We ran HISS on a vacant Ti site in anatase titanium(IV) oxide (total magnetic moment 2 μB for q = 0 and 1 μB for q = -1, metastable configuration at q = 0) (remark: one charge is never the lowest (negative U); one vibration describes it poorly; the carrier changes its orbital on the way; the host also self-traps holes; such barriers missed their lab check, and real ones can be far lower) and found that its Marcus activation energy for hole capture by the defect in charge state -1 is 0.01 eV.
We ran r2SCAN on Mg on the Al site complexed with a vacant O site in alpha-aluminum(III) oxide (space group R-3c, no. 167) (spin state with total moment 0 μB for defect charge +1 and 1 μB for defect charge 0) (remark: such barriers missed their lab check, and real ones can be far lower) and found that its Marcus barrier for conduction-band electron capture by the +1 charge state is 1.04 eV, its classical barrier for hole capture at charge state 0 (configuration-coordinate diagram) is 0.43 eV and its Marcus activation energy for hole capture by the defect in charge state 0 is 0.37 eV.
When Ag on a lattice site in cubic diamond (carbon) (spin state with total moment 2 μB for defect charge -1 and 1 μB for defect charge -2) is calculated with HISS (remark: the spin is unsure; such barriers missed their lab check, and real ones can be far lower), the Marcus barrier for conduction-band electron capture by the -1 charge state is 2.16 eV.
When interstitial O in HfZrO4 (hafnium zirconate) (space group Pc, no. 7) (spin state with total moment 0 μB for defect charge 0 and 1 μB for defect charge -1) is calculated with HISS (remark: a lower electronic state was found; one charge is never the lowest (negative U); the host also self-traps holes; from an extrapolated curve; such barriers missed their lab check, and real ones can be far lower), the Marcus activation energy for hole capture by the defect in charge state -1 is 0.01 eV.
We ran DD-r²SCAN on Te on the O site in bixbyite diindium trioxide (total magnetic moment 1 μB for q = +3 and 0 μB for q = +2, metastable configuration at q = +3) (remark: it has rearranged away from the named sites; one charge is never the lowest (negative U); one vibration describes it poorly; the host also self-traps holes; such barriers missed their lab check, and real ones can be far lower) and found that its Marcus activation energy for hole capture by the defect in charge state +2 is 0.00 eV.
When Re on the Mg site in MgO (magnesium monoxide) (spin state with total moment 3 μB for defect charge +2 and 2 μB for defect charge +1) is calculated with HISS (remark: the carrier changes its orbital on the way; such barriers missed their lab check, and real ones can be far lower), the Marcus barrier for conduction-band electron capture by the +2 charge state is 1.04 eV, the classical barrier for hole capture at charge state +1 (configuration-coordinate diagram) is 1.78 eV and the Marcus activation energy for hole capture by the defect in charge state +1 is 1.67 eV.
When C on the Si site complexed with a vacant O site in alpha-quartz silicon(IV) oxide (total magnetic moment 1 μB for q = +1 and 0 μB for q = 0, metastable configuration at q = 0) is calculated with r2SCAN (remark: one charge is never the lowest (negative U); other motions may carry the capture; one vibration describes it poorly; from an extrapolated curve; such barriers missed their lab check, and real ones can be far lower), the Marcus barrier for conduction-band electron capture by the +1 charge state is 0.10 eV.
We ran HSE06 on a vacant Ge site in hexagonal germanium(IV) oxide (total magnetic moment 0 μB for q = -2 and 1 μB for q = -3, metastable configuration at q = -2) (remark: a lower electronic state was found; one charge is never the lowest (negative U); an unsure charge correction; one vibration describes it poorly; from an extrapolated curve; such barriers missed their lab check, and real ones can be far lower) and found that its Marcus barrier for conduction-band electron capture by the -2 charge state is 0.69 eV and its Marcus activation energy for hole capture by the defect in charge state -3 is 0.05 eV.
We ran r2SCAN on interstitial O in cubic Y2O3 (space group Ia-3) (net spin 1 μB at charge -1 and 0 μB at charge -2) (remark: one charge is never the lowest (negative U); from an extrapolated curve; such barriers missed their lab check, and real ones can be far lower) and found that its Marcus barrier for conduction-band electron capture by the -1 charge state is 1.29 eV.
When the H interstitial in Cu2O (red copper oxide) (space group Pn-3m, no. 224) (total magnetic moment 0 μB for q = +1 and 1 μB for q = 0, metastable configuration at q = +1) is calculated with r2SCAN (remark: such barriers missed their lab check, and real ones can be far lower), the Marcus barrier for conduction-band electron capture by the +1 charge state is 1.35 eV, the classical barrier for hole capture at charge state 0 (configuration-coordinate diagram) is 0.00 eV and the Marcus activation energy for hole capture by the defect in charge state 0 is 0.00 eV.
We ran DD-r²SCAN on the Fe interstitial in GaAs (gallium monoarsenide) (total magnetic moment 4 μB for q = +2 and 3 μB for q = +1, metastable configuration at q = +1) (remark: such barriers missed their lab check, and real ones can be far lower) and found that its Marcus barrier for conduction-band electron capture by the +2 charge state is 1.23 eV and its Marcus activation energy for hole capture by the defect in charge state +1 is 0.05 eV.
When Hf on In's site next to interstitial O in InGaZnO4 (space group P2/m) (with its cations ordered, on the In site with 6 O neighbours at a mean 2.19 Å, net spin 0 μB at charge +1 and 1 μB at charge 0, in a metastable form at charge +1) is calculated with HSE06 (remark: a lower electronic state was found; one charge is never the lowest (negative U); from an extrapolated curve; such barriers missed their lab check, and real ones can be far lower), the Marcus barrier for conduction-band electron capture by the +1 charge state is 0.48 eV and the Marcus activation energy for hole capture by the defect in charge state 0 is 0.02 eV.
When Ti on Hf's site next to interstitial N in monoclinic HfO2 (space group P21/c) (net spin 0 μB at charge +1 and 1 μB at charge 0, in a metastable form at charge 0) is calculated with r2SCAN (remark: one charge is never the lowest (negative U); such barriers missed their lab check, and real ones can be far lower), the Marcus barrier for conduction-band electron capture by the +1 charge state is 0.12 eV.
We ran r2SCAN on P on the O site in ZnO (zinc monoxide) (spin state with total moment 1 μB for defect charge +6 and 0 μB for defect charge +5) (remark: it has rearranged away from the named sites; the same atoms are lower as another defect; an unsure charge correction; one vibration describes it poorly; one charge would lose its carrier to a band; from an extrapolated curve; such barriers missed their lab check, and real ones can be far lower) and found that its Marcus barrier for conduction-band electron capture by the +6 charge state is 0.47 eV and its Marcus activation energy for hole capture by the defect in charge state +5 is 0.88 eV.
When Ag on the Zn site in ZnSe (zinc monoselenide) (spin state with total moment 1 μB for defect charge 0 and 0 μB for defect charge -1) is calculated with DD-r²SCAN (remark: such barriers missed their lab check, and real ones can be far lower), the Marcus activation energy for hole capture by the defect in charge state -1 is 0.21 eV.
When Sb on N's site in wurtzite AlN (space group P63mc) (net spin 1 μB at charge +1 and 0 μB at charge 0) is calculated with HSE06 (remark: the carrier changes its orbital on the way; such barriers missed their lab check, and real ones can be far lower), the Marcus activation energy for hole capture by the defect in charge state 0 is 0.51 eV.
We ran HSE06 on F on the C site complexed with a vacant C site in 4H-carborundum (space group P6_3mc, no. 186) (kk configuration on C sites, total magnetic moment 0 μ_B for q = +1 and 1 μ_B for q = 0, metastable configuration for q = +1) (remark: one vibration describes it poorly; such barriers missed their lab check, and real ones can be far lower) and found that its Marcus activation energy for hole capture by the defect in charge state 0 is 0.91 eV.
When Mg on B's site in h-BN (space group P63/mmc) (net spin 1 μB at charge 0 and 0 μB at charge -1) is calculated with HISS (remark: it has rearranged away from the named sites; such barriers missed their lab check, and real ones can be far lower), the Marcus activation energy for hole capture by the defect in charge state -1 is 0.65 eV.
We ran HSE06 on As on a lattice site complexed with the Cl interstitial in Si (elemental silicon) (total magnetic moment 1 μB for q = +1 and 0 μB for q = 0, metastable configuration at q = 0) (remark: one charge is never the lowest (negative U); one vibration describes it poorly; such barriers missed their lab check, and real ones can be far lower) and found that its Marcus barrier for conduction-band electron capture by the +1 charge state is 0.01 eV.
When Cu on the Zr site in monoclinic zirconium(IV) oxide (spin state with total moment 1 μB for defect charge 0 and 0 μB for defect charge -1) is calculated with DD-r²SCAN (remark: the spin is unsure; a lower electronic state was found; such barriers missed their lab check, and real ones can be far lower), the Marcus barrier for conduction-band electron capture by the 0 charge state is 1.72 eV.
When interstitial O in A-type lanthanum sesquioxide (total magnetic moment 0 μB for q = +2 and 1 μB for q = +1, metastable configuration at q = +1) is calculated with DD-r²SCAN (remark: one charge is never the lowest (negative U); one vibration describes it poorly; from an extrapolated curve; such barriers missed their lab check, and real ones can be far lower), the Marcus barrier for conduction-band electron capture by the +2 charge state is 0.07 eV.
We ran HSE06 on F on the O site complexed with a vacant Ga site in β-gallium sesquioxide (mean bond lengths 1.84 Å to the 4 O neighbours of the Ga site and 1.91 Å to the 3 Ga neighbours of the O site, net magnetization 2 μB at charge 0 and 1 μB at charge -1) (remark: the carrier changes its orbital on the way; such barriers missed their lab check, and real ones can be far lower) and found that its Marcus barrier for conduction-band electron capture by the 0 charge state is 0.60 eV.
When Li on Ga's site next to O on N's site in wurtzite GaN (space group P63mc) (net spin 2 μB at charge +1 and 1 μB at charge 0) is calculated with HSE06 (remark: the carrier changes its orbital on the way; from an extrapolated curve; such barriers missed their lab check, and real ones can be far lower), the Marcus barrier for conduction-band electron capture by the +1 charge state is 2.43 eV, the classical barrier for hole capture at charge state 0 (configuration-coordinate diagram) is 0.08 eV and the Marcus activation energy for hole capture by the defect in charge state 0 is 0.08 eV.
When interstitial Ga in GaP (gallium monophosphide) (spin state with total moment 1 μB for defect charge 0 and 0 μB for defect charge -1) is calculated with HSE06 (remark: one charge is never the lowest (negative U); such barriers missed their lab check, and real ones can be far lower), the Marcus barrier for conduction-band electron capture by the 0 charge state is 0.13 eV.